DFT results

triclinic C22H24N4O10 in P-1 | r2SCAN+rVV10 | average net Bader charge per C atom 0.53 e | average net Bader charge per H atom 0.18 e | average net Bader charge per O atom -1.24 e | average net Bader charge per N atom -0.90 e
monoclinic SnAlAu3 in C2/m | r2SCAN | volume-normalized absorption cross section of a small nanosphere in water (400–700 nm) 17 μm²/μm³ | volume-normalized absorption cross section of a small nanosphere in water (700–1350 nm) 2.8 μm²/μm³